First-principles data

hexagonal MoP (molybdenum phosphide) (P6_3/mmc, No. 194), neutral vacancy on the Mo sublattice (VMo) (site 2 of 2), 32-atom cell by GGA-PBEsol => average outward breathing displacement of the defect's nearest neighbours -0.077 Å, maximum atomic displacement in the host lattice 0.077 Å